Calculated properties

Compound	Case	Functional	Remark	Result
amorphous SiO2 with 4.1 OH per 100 Å² of surface	reaction O-H* + HfCl4 → O-HfCl3* + HCl at a full inhibitor layer of acetic acid (bound by AcOH + OH* → C2H3O2* + H2O; 3.4 per nm²), less one molecule per cell,, 1.45 nm² cell, gas at 10 Pa	transition-state theory on ωB97M-V//r²SCAN+rVV10	not checked against measurements; one patch of a glass that a learned potential made; the slab has a lower form; with estimated vibrations	Arrhenius activation energy of the reaction from the adsorbed state (250 °C) 0.83 eV; log10 of the rate constant of the reaction from the adsorbed state in s⁻¹ (250 °C) 5.2; log10 of the reverse rate constant in s⁻¹ (250 °C) 9.9; log10 of the reaction probability per collision (250 °C) -0.2
clean Mo(110) surface	reaction Ta(NMe2)5 → TaC8H23N4* + C2H6N* + H* (in which further bonds part too; Ta(NMe2)5 = pentakis(dimethylamido)tantalum), 1.12 nm² cell, gas at 10 Pa	transition-state theory on optB88-vdW//r²SCAN+rVV10	r2SCAN+rVV10 missed its lab check on sticking probabilities; a lower path may exist; other bonds change too; the adsorbed molecule has a nearly broken bond	Arrhenius activation energy of the reaction from the adsorbed state (250 °C) 0.20 eV; log10 of the rate constant of the reaction from the adsorbed state in s⁻¹ (250 °C) 11.4
amorphous Si3N4 with 4.3×10¹⁴ cm⁻² NH2 and 4.3×10¹⁴ cm⁻² NH	reaction N-H* + Ru(EtCp)2 → N-Ru(EtCp)* + EtCpH (Ru(EtCp)2 = bis(ethylcyclopentadienyl)ruthenium) at a full inhibitor layer of 1,2,4-triazole (bound by triazole + NH2* → C2H2N3* + NH3; 3.4 per nm²), less one molecule per cell,, 1.16 nm² cell, gas at 10 Pa	transition-state theory on ωB97M-V//r²SCAN+rVV10	not checked against measurements; its edge-sharing tetrahedra may be unusually reactive; one patch of a glass that a learned potential made; the slab has a lower form; with estimated vibrations	Arrhenius activation energy of the reaction from the adsorbed state (250 °C) 3.45 eV; log10 of the rate constant of the reaction from the adsorbed state in s⁻¹ (250 °C) -20.3; log10 of the reverse rate constant in s⁻¹ (250 °C) 4.2; Arrhenius activation energy of desorption of the gaseous product (250 °C) 0.62 eV; log10 of the rate constant of desorption of the gaseous product in s⁻¹ (250 °C) 12.4; log10 of the reaction probability per collision (250 °C) -26.9
clean Cu(111) surface	reaction RuCp2 → C10H9Ru* + H* (by C-H scission; RuCp2 = bis(cyclopentadienyl)ruthenium) at a full inhibitor layer of ethanol (bound by EtOH → C2H5O* + ½ H2; 4.7 per nm²), 1.48 nm² cell, gas at 10 Pa	transition-state theory on rev-vdW-DF2//r²SCAN+rVV10	not checked against measurements; an unconfirmed saddle; the inhibitors move aside, over an unknown barrier; with estimated vibrations	Arrhenius activation energy of the reaction from the adsorbed state (250 °C) 1.67 eV; log10 of the rate constant of the reaction from the adsorbed state in s⁻¹ (250 °C) -3.4; log10 of the reverse rate constant in s⁻¹ (250 °C) 8.2; log10 of the reaction probability per collision (250 °C) -16.4